We ran DFT-PBEsol on Cd2Si2Bi3Sb in C2 and found that its Hill-averaged shear modulus G_H is 17.77 GPa, its Young's modulus E in the Hill approximation is 46.36 GPa, its polycrystalline Poisson's ratio ν (Hill average) is 0.305, its longitudinal sound speed in the polycrystalline material is 3.081 km/s, its polycrystalline transverse sound velocity is 1.633 km/s and its Debye characteristic temperature from elastic data is 171.0 K.